Calculated properties

1. tetragonal ordered Cs$_{0.5}$Rb$_{0.5}$LiSe (P4mm): SG4 electron effective mass 0.26 electron masses
2. monoclinic Sr$_2$MnHgO$_2$Se$_2$ (Cm): N12 electron effective mass 0.21 electron masses